DFT results

According to DFT-LDA, In2AsP in P-4m2 (remark: doubtful: it includes the strain energy of another functional's geometry) has a ΔE_mix vs. F-43m InP and F-43m InAs of 6.160 meV/atom.